Calculated properties

Within r2SCAN, an In atom (with a share of the trapped electrons; neighbours O at 2.14 and 2.33 Å; nearest metal Zn at 3.24 Å; 2.86 Å from the defect) at interstitial H (charge -1; as a hydroxyl; nearest metals Ga at 2.3 Å, In at 2.8 Å, In at 2.9 Å, In at 3.2 Å and In at 3.3 Å) in amorphous InGaZnO₄ (a-InGaZnO₄) (remark: such values missed their lab check, which had only other elements; a learned potential made the glass; it may ionize in a larger cell; metals trap two of the electrons, and in HSE06 such forms are almost never as stable as charge +1) is found to have a ¹¹⁵In quadrupolar coupling constant C_Q of -365 MHz and a quadrupolar asymmetry parameter ηQ of 0.79.